Calculated properties

ordered MoSe<sub>0.5</sub>Te<sub>1.5</sub> (P3m1), -0.8% uniaxial deformation along [0001] by PBE0 => calculated band gap 1.64 eV